Task: estimate the RPBE-D3//r2SCAN+rVV10 result for clean Cu2O(111) with adsorbed Mo(CO)6 (associative (non-dissociative) adsorption at 0.81 nm⁻²) (remark: not checked against measurements; partly dissociated, with a bond stretched by over 18%; a bond of the surface opens).
Answer: E_ads (negative for stable adsorption) -0.85 eV

Q: What does RPA@PBEsol//r2SCAN+rVV10 give for AlCl3 adsorbed on aminated monoclinic HfO2(001), with 3.8 bridging NH2 and 3.8 bridging OH per nm² (coverage 0.95 per nm², intact) (remark: not checked against measurements; counts from the monomer, though the vapour can be largely dimers; the surface is metastable, as it has a lower form)?
A: The E_ads (negative for stable adsorption) is -2.31 eV.

Q: What does r2SCAN+rVV10 give for CH2 adsorbate on the (0001) surface of α-quartz SiO2 with a geminal silanol coverage of 9.7 per nm² (associative (non-dissociative) adsorption at 0.70 nm⁻²) (remark: this method missed its lab check; at best metastable, as a reacted form is lower in r2SCAN+rVV10)?
A: The E_ads (negative for stable adsorption) is -0.78 eV.

Q: What does r2SCAN+rVV10 give for MoF6 on the (100)-(2×1) face of diamond with one H per dimer atom (associative (non-dissociative) adsorption at 0.99 nm⁻²) (remark: not checked against measurements; the gap nearly closes, so it's sensitive to the cell and method)?
A: The E_ads (negative for stable adsorption) is -0.56 eV.

Task: estimate the r2SCAN+rVV10 result for adsorbed Si2H6 on 4H-SiC(0001):H with every surface Si site bearing one H (associative (non-dissociative) adsorption at 1.02 nm⁻²) (remark: not checked against measurements).
Answer: E_ads (negative for stable adsorption) -0.19 eV

Task: estimate the r2SCAN+rVV10 result for the S adatom on H-terminated Si(111), each top Si atom bearing one H (coverage of 0.87 nm⁻²) (remark: not checked against measurements; at best metastable, as a reacted form is lower in r2SCAN+rVV10; a bond of the surface opens).
Answer: E_ads (negative for stable adsorption) -3.05 eV

Task: estimate the rev-vdW-DF2 result for acetic acid adsorbed on W(110), with half a layer of O in threefold hollows (2×1) (associative (non-dissociative) adsorption at 0.88 nm⁻²) (remark: not checked against measurements).
Answer: E_ads (negative for stable adsorption) -1.15 eV

Q: What does RPBE//rev-vdW-DF2 give for atomic Cl adsorbed on Ni/Si-terminated NiSi(111) precovered with 1.9 acac per nm² (1.54 nm² cell, acac: acetylacetonate) (remark: the same calculation in rev-vdW-DF2 missed its lab check on clean surfaces)?
A: The adsorption energy (negative values indicate binding) is -3.37 eV.

Task: estimate the rev-vdW-DF2 result for the CH3OH adsorbate on Ru(10-11) (remark: this method missed its lab check).
Answer: adsorption energy (negative values indicate binding) -0.82 eV and formation energy taking CH4(g), H2O(g) and H2(g) as reference states 0.35 eV

Task: estimate the vdW-DF2 result for atomic F adsorbed on Ir(111), with a quarter layer of O in fcc hollows (2×2) (coverage of 0.98 nm⁻²) (remark: not checked against measurements).
Answer: E_ads (negative for stable adsorption) -3.51 eV and adsorption energy per half F2 molecule consumed, free F2 as reference -2.60 eV

Task: estimate the vdW-DF2 result for the CF4 adsorption complex on clean Cu(111) (associative (non-dissociative) adsorption at 1.14 nm⁻²) (remark: the same calculation in r2SCAN+rVV10 missed its lab check).
Answer: E_ads (negative for stable adsorption) -0.16 eV

Q: What does ωB97M-V//r2SCAN+rVV10 give for BF3 on amorphous Si3N4 bearing NH2 and NH at 4.3 and 4.3 per nm², respectively (associative (non-dissociative) adsorption at 0.86 nm⁻²) (remark: not checked against measurements; one small patch, and a learned potential made the glass; the surface is metastable, as it has a lower form)?
A: The E_ads (negative for stable adsorption) is -1.62 eV.

Task: estimate the r2SCAN+rVV10 result for SiMe3(NMe2) adsorbed on fluorinated bixbyite Y2O3(111), with 3.1 bridging F per nm² (coverage 0.52 per nm², intact) (remark: not checked against measurements).
Answer: E_ads (negative for stable adsorption) -1.21 eV

Q: What does RPBE-D3//r2SCAN+rVV10 give for HfI4 adsorbed on amorphous Al2O3 with 7.2 OH per nm² (coverage 0.90 per nm², intact) (remark: not checked against measurements; one small patch, and a learned potential made the glass; the surface is metastable, as it has a lower form; a bond of the surface opens)?
A: The E_ads (negative for stable adsorption) is -1.70 eV.

Q: What does rev-vdW-DF2 give for HBr adsorbed on Si-terminated ZrSi2(021) (axes c < a < b) (remark: this method missed its lab check; some starts fell apart, so it may be short-lived)?
A: The adsorption energy (negative values indicate binding) is -0.33 eV.

Q: What does r2SCAN+rVV10 give for EtOH adsorbed on bare rutile SnO2(110) (coverage 0.78 per nm², intact) (remark: depends on the slab's thickness)?
A: The E_ads (negative for stable adsorption) is -2.04 eV.

Q: What does rev-vdW-DF2//r2SCAN+rVV10 give for SiCl4 adsorbed on bare InAs(110) (coverage 0.64 per nm², intact) (remark: the same calculation in r2SCAN+rVV10 missed its lab check; at best metastable, as a reacted form is lower in r2SCAN+rVV10)?
A: The E_ads (negative for stable adsorption) is -0.39 eV.

Task: estimate the rev-vdW-DF2 result for SiH2I2 on the TiN(111) surface with a full monolayer of O substituting for the next N layer (associative (non-dissociative) adsorption at 1.08 nm⁻²) (remark: not checked against measurements; an idealized termination).
Answer: E_ads (negative for stable adsorption) -0.41 eV

Q: What does optB88-vdW//rev-vdW-DF2 give for cyclo[C(CH2CH3)(SiI3)CHCHCHCH]/CoSi2(111) adsorption system (Si-terminated surface) (remark: the same calculation in rev-vdW-DF2 missed its lab check)?
A: The adsorption energy (negative values indicate binding) is -0.96 eV and the formation energy ΔEf with respect to gaseous CH4, SiH4, HI and H2 is 3.93 eV.

Q: What does RPBE-D3//r2SCAN+rVV10 give for HF on Ge(111) terminated by one H atom per surface Ge atom (associative (non-dissociative) adsorption at 0.80 nm⁻²) (remark: not checked against measurements)?
A: The E_ads (negative for stable adsorption) is -0.12 eV.

Q: What does rev-vdW-DF2 give for tBuCOOH adsorbed on Co(0001), with a full layer of H in fcc hollows (associative (non-dissociative) adsorption at 1.19 nm⁻²) (remark: not checked against measurements)?
A: The E_ads (negative for stable adsorption) is -0.41 eV.

Task: estimate the ωB97M-V//r2SCAN+rVV10 result for SiMe2Cl2 adsorbed on Si0.5Ge0.5(100)-(2×1), with one H on each dimer atom (associative (non-dissociative) adsorption at 0.82 nm⁻²) (remark: not checked against measurements; one random arrangement of the alloy).
Answer: E_ads (negative for stable adsorption) -0.44 eV

Q: What does RPBE//rev-vdW-DF2 give for O2 on O/Rh(111) at an O precoverage of 11.9 atoms/nm² (1.01 nm² of surface per periodic cell) (remark: the same calculation in rev-vdW-DF2 missed its lab check on clean surfaces)?
A: The adsorption energy (negative values indicate binding) is 0.55 eV.

Task: estimate the rev-vdW-DF2//r2SCAN+rVV10 result for BCl3 adsorbed on GaN(0001) with OH on 3/4 of the top Ga atoms and H2O on the remaining 1/4 (associative (non-dissociative) adsorption at 0.95 nm⁻²) (remark: not checked against measurements; the slab has an unscreened polarization field; the surface is metastable, as it has a lower form; at best metastable, as a reacted form is lower in r2SCAN+rVV10; a bond of the surface opens).
Answer: E_ads (negative for stable adsorption) -1.54 eV